First-principles data

Task: estimate the r2SCAN+rVV10 result for a C atom (in C2H5O; bonded to 3 H and C) of reacted EtOH (split into C2H5O (on Ta) and H (on Ta)) on bare θ-TaN(0001), ending in Ta (areal coverage of 1.12 per square nanometer) (remark: the surface is metastable, as it has a lower form; other products may be lower).
Answer: interatomic distance between bonded C and H atoms 1.09 Å, r(C-C) 1.50 Å and height along the surface normal, measured from the adsorbate-free slab's topmost heavy atom 3.5 Å

Task: estimate the r2SCAN+rVV10 result for a C atom (in C5H5Mg; bonded to H, 2 C and Mg; one of 5 alike) of the adsorbed product of the step O-H* + MgCp2 → O-Mg(C5H5)* + CpH on hydroxylated (001) surface of anatase TiO2 with 4.7 terminal OH groups per nm² (areal coverage of 0.78 per square nanometer) (remark: the real surface's full reconstruction is left out; the product may have lower forms).
Answer: interatomic distance between bonded C and H atoms 1.08 Å, smallest bond length d(C–C) 1.41 Å, upper end of the C–C bond-length range 1.42 Å, interatomic distance between bonded C and Mg atoms 2.36 Å and height along the surface normal, measured from the adsorbate-free slab's topmost heavy atom 2.7 Å

Q: What does r2SCAN+rVV10 give for a C atom (in C5H7O2, which has no bond to the surface; bonded to H and 2 C) of reacted acetylacetone (enol) (split into C5H7O2 (with no bond to the surface) and H (on N)) on (10-10) surface of AlN with one NH2 group bound to each outermost aluminum atom and one hydrogen atom to each outermost nitrogen atom (areal coverage of 1.08 per square nanometer) (remark: other products may be lower)?
A: The interatomic distance between bonded C and H atoms is 1.08 Å, the smallest bond length d(C–C) is 1.40 Å, the upper end of the C–C bond-length range is 1.42 Å and the height along the surface normal, measured from the adsorbate-free slab's topmost heavy atom is 2.6 Å.

Q: What does r2SCAN+rVV10 give for a C atom (bonded to H and 2 C; one of 5 alike) of intact adsorbed aniline on Cl-terminated Si0.5Ge0.5(100)-(2×1) (one Cl per dimer atom) (areal coverage of 0.82 per square nanometer) (remark: one random arrangement of the alloy)?
A: The interatomic distance between bonded C and H atoms is 1.08 Å, the r(C-C) is 1.39 Å and the height along the surface normal, measured from the adsorbate-free slab's topmost heavy atom is 2.9 Å.

Task: estimate the r2SCAN+rVV10 result for a C atom (bonded to 3 H and C; one of 2 alike) of intact adsorbed AlMe2(OiPr) on hydroxyl-free, siloxane-reconstructed α-quartz SiO2(0001) surface (areal coverage of 0.70 per square nanometer).
Answer: interatomic distance between bonded C and H atoms 1.09 Å, r(C-C) 1.52 Å and height along the surface normal, measured from the adsorbate-free slab's topmost heavy atom 3.2 Å

Q: What does r2SCAN+rVV10 give for a C atom (in C7H12HfNO; bonded to H, 2 C and Hf; one of 5 alike) of the adsorbed product of the step O-Hf(C5H5)(NMe2)2* + H2O → O-Hf(C5H5)(NMe2)(OH)* + HNMe2 (earlier: HfCp(NMe2)3 binds at O-H and loses NMe2 as HNMe2) on (001)-oriented monoclinic HfO2 after surface hydroxylation (7.6 × 10¹⁴ OH/cm² in bridging sites) (areal coverage of 0.95 per square nanometer) (remark: the product may have lower forms)?
A: The interatomic distance between bonded C and H atoms is 1.08 Å, the r(C-C) is 1.41 Å, the interatomic distance between bonded C and Hf atoms is 2.58 Å and the height along the surface normal, measured from the adsorbate-free slab's topmost heavy atom is 2.4 Å.

Task: estimate the r2SCAN+rVV10 result for a C atom (in C7H11HfN; bonded to H, 2 C and Hf; one of 5 alike) of the adsorbed product of the step O-H* + O-Hf(C5H5)(NMe2)2* → (O)2Hf(C5H5)(NMe2)* + HNMe2 (earlier: HfCp(NMe2)3 binds at O-H and loses NMe2 as HNMe2) on hydroxylated monoclinic ZrO2(001), with 7.5 bridging OH per nm² (coverage 0.93 per nm²) (remark: the product may have lower forms).
Answer: interatomic distance between bonded C and H atoms 1.08 Å, smallest bond length d(C–C) 1.41 Å, upper end of the C–C bond-length range 1.42 Å, interatomic distance between bonded C and Hf atoms 2.57 Å and height along the surface normal, measured from the adsorbate-free slab's topmost heavy atom 3.5 Å

Task: estimate the r2SCAN+rVV10 result for a C atom (bonded to H and 2 C, and to Ru of the surface) of intact adsorbed (2,4-dimethylpentadienyl)(ethylcyclopentadienyl)ruthenium on bare, unpassivated (110) RuAl (areal coverage of 1.00 per square nanometer) (remark: partly dissociated, with a bond stretched by over 18%).
Answer: interatomic distance between bonded C and H atoms 1.10 Å, smallest bond length d(C–C) 1.43 Å, upper end of the C–C bond-length range 1.50 Å, d(C–Ru_surf) 2.22 Å and height along the surface normal, measured from the adsorbate-free slab's topmost heavy atom 2.3 Å